First-principles data

- Sc2V2AlGaAs2 in P21, 2 + 2 superlattice: DFT-PBEsol average distance d_avg from Al to the 10 nearest atoms 2.717 Å, average distance d_avg from Ga to the 10 nearest atoms 2.722 Å